First-principles data

At the DFT-r2SCAN level, the (010) surface of monoclinic Ta5Ni6Sn6 (space group Cm, no. 8) (non-spin-polarized) shows a surface energy of 1.88 J/m2. At the DFT-r2SCAN level, the (102) surface of tetragonal TiW4SiB2 (space group I4/mcm, no. 140) shows a surface energy of 3.26 J/m2. According to DFT-r2SCAN, the (001) surface of Ta6NbBi (space group Pmm2) has a surface energy of 2.16 J/m2. At the DFT-r2SCAN level, the (104) surface of BaCa2MnPHF4 (space group P4/nmm) shows a surface energy of 0.53 J/m2. At the DFT-PBEsol level, the (211) surface of orthorhombic Na2FeN2 (space group Ibam, no. 72) shows a surface energy of 0.52 J/m2. According to DFT-r2SCAN, the (100) surface of monoclinic Al2Ge2O7 (space group P2/m, no. 10) has a surface energy of 1.07 J/m2. According to DFT-r2SCAN, the (110) surface of Li7SbTe2 (space group Imm2) has a surface energy of 0.34 J/m2. At the DFT-r2SCAN level, the (100) surface of cubic NaNbF6 (space group Fm-3m, no. 225) shows a surface energy of 0.12 J/m2. At the DFT-r2SCAN level, the (100) surface of triclinic BeB9O13(OH)3 (space group P1, no. 1) shows a surface energy of 0.45 J/m2. At the DFT-r2SCAN level, the (10-14) surface of Nb2Fe (space group P-3m1) shows a surface energy of 2.46 J/m2. According to DFT-r2SCAN, the (10-10) surface of hexagonal V2GaC (space group P63/mmc, no. 194) has a surface energy of 2.09 J/m2. At the DFT-r2SCAN level, the (102) surface of tetragonal CaMnFeNbN4 (space group P-421m, no. 113) shows a surface energy of 1.53 J/m2.